First-principles data

hexagonal TcRe (No. 187) / DFT-r2SCAN / average Bader charge of Re -0.05 e / average Bader charge of Tc 0.05 e
tetragonal PdRuLa2C (No. 123) / DFT-r2SCAN / average Bader charge of La 1.55 e / average Bader charge of Ru -0.43 e / average Bader charge of Pd -1.24 e / average Bader charge of C -1.43 e
orthorhombic TaK3Po2Se2 (No. 42) / r²SCAN+rVV10 / average Bader charge of K 0.80 e / average Bader charge of Ta 1.60 e / average Bader charge of Po -0.97 e / average Bader charge of Se -1.03 e
tetragonal In3Pd12Cr (No. 123) / DFT-r2SCAN / average Bader charge of Cr 1.04 e / average Bader charge of Pd -0.30 e / average Bader charge of In 0.85 e
orthorhombic NiCoAs (No. 62) / DFT-r2SCAN / average Bader charge of Co 0.07 e / average Bader charge of Ni 0.23 e / average Bader charge of As -0.30 e
LaZnSn (P-6m2) / DFT-r2SCAN / average Bader charge of La 1.47 e / average Bader charge of Zn -0.48 e / average Bader charge of Sn -0.99 e
orthorhombic GaPtCuO4 (No. 74) / r²SCAN+U / average Bader charge of Cu 0.79 e / average Bader charge of Pt 1.54 e / average Bader charge of Ga 1.97 e / average Bader charge of O -1.07 e
tetragonal Zn2IrRh3 (No. 123) / DFT-r2SCAN / average Bader charge of Rh -0.26 e / average Bader charge of Ir -0.05 e / average Bader charge of Zn 0.42 e
monoclinic Ru2Zr3Sc2 (No. 12) / DFT-r2SCAN / average Bader charge of Sc 1.33 e / average Bader charge of Zr 0.77 e / average Bader charge of Ru -2.48 e
orthorhombic BiY2TeO8 (No. 65) / DFT-r2SCAN / average Bader charge of Y 2.28 e / average Bader charge of Bi 2.21 e / average Bader charge of Te 3.43 e / average Bader charge of O -1.28 e
orthorhombic CdHgPBr (No. 51) / r²SCAN+rVV10 / average Bader charge of Hg 0.28 e / average Bader charge of Cd 0.79 e / average Bader charge of P -0.46 e / average Bader charge of Br -0.61 e
rhombohedral UTh3Ca4N8 (No. 166) / DFT-r2SCAN / average Bader charge of Ca 1.45 e / average Bader charge of Th 2.28 e / average Bader charge of U 2.25 e / average Bader charge of N -1.86 e
BaAgTe2 (P4/nmm) / r²SCAN+rVV10 / average Bader charge of Ag 0.09 e / average Bader charge of Ba 1.35 e / average Bader charge of Te -0.72 e
monoclinic PaMg2K3Se6 (No. 12) / r²SCAN+rVV10 / average Bader charge of K 0.79 e / average Bader charge of Mg 1.69 e / average Bader charge of Pa 2.22 e / average Bader charge of Se -1.33 e
rhombohedral SnCaO3 (No. 148) / DFT-r2SCAN / average Bader charge of Ca 1.60 e / average Bader charge of Sn 2.52 e / average Bader charge of O -1.37 e
TcBr3 (Pmmn) / r²SCAN+rVV10 / average Bader charge of Tc 1.10 e / average Bader charge of Br -0.37 e
hexagonal RhY6Te2 (No. 189) / r²SCAN+rVV10 / average Bader charge of Y 1.15 e / average Bader charge of Rh -2.95 e / average Bader charge of Te -1.85 e
tetragonal Zn2TeSe (No. 122) / r²SCAN+rVV10 / average Bader charge of Zn 0.71 e / average Bader charge of Te -0.60 e / average Bader charge of Se -0.82 e
monoclinic Al3Ga2Zn2 (No. 12) / DFT-r2SCAN / average Bader charge of Zn -0.27 e / average Bader charge of Ga -0.38 e / average Bader charge of Al 0.43 e
La2Pd2In (Immm) / DFT-r2SCAN / average Bader charge of La 1.38 e / average Bader charge of Pd -1.10 e / average Bader charge of In -0.56 e
triclinic Br3AsF6 (No. 2) / r²SCAN+rVV10 / average Bader charge of As 3.26 e / average Bader charge of Br 0.29 e / average Bader charge of F -0.69 e
orthorhombic CuZr3O (No. 63) / DFT-r2SCAN / average Bader charge of Zr 1.12 e / average Bader charge of Cu -1.84 e / average Bader charge of O -1.51 e
monoclinic Sc3Ag2CsSe6 (No. 12) / r²SCAN+rVV10 / average Bader charge of Cs 0.83 e / average Bader charge of Ag 0.22 e / average Bader charge of Sc 1.80 e / average Bader charge of Se -1.11 e
monoclinic TiLaSiO5 (No. 15) / r²SCAN+U / average Bader charge of La 2.23 e / average Bader charge of Ti 2.08 e / average Bader charge of Si 3.30 e / average Bader charge of O -1.52 e
orthorhombic LaN (No. 59) / DFT-r2SCAN / average Bader charge of La 1.81 e / average Bader charge of N -1.81 e
orthorhombic La2GeSe (No. 59) / r²SCAN+rVV10 / average Bader charge of La 1.59 e / average Bader charge of Ge -1.80 e / average Bader charge of Se -1.38 e
Ce3PuO4Cl4 (P4mm) / r²SCAN+U / average Bader charge of Ce 2.12 e / average Bader charge of Pu 2.11 e / average Bader charge of O -1.33 e / average Bader charge of Cl -0.78 e
orthorhombic Sn5Cu2Ca5 (No. 71) / DFT-r2SCAN / average Bader charge of Ca 1.34 e / average Bader charge of Cu -0.50 e / average Bader charge of Sn -1.14 e
Ra3HfSn2O9 (P-3m1) / DFT-r2SCAN / average Bader charge of Ra 1.61 e / average Bader charge of Hf 2.68 e / average Bader charge of Sn 2.54 e / average Bader charge of O -1.40 e
rhombohedral ScYP2 (No. 166) / DFT-r2SCAN / average Bader charge of Y 1.83 e / average Bader charge of Sc 1.73 e / average Bader charge of P -1.78 e
hexagonal Th7Te12 (No. 174) / r²SCAN+rVV10 / average Bader charge of Th 1.84 e / average Bader charge of Te -1.07 e
hexagonal NiZr5As3 (No. 193) / DFT-r2SCAN / average Bader charge of Zr 1.25 e / average Bader charge of Ni -1.25 e / average Bader charge of As -1.67 e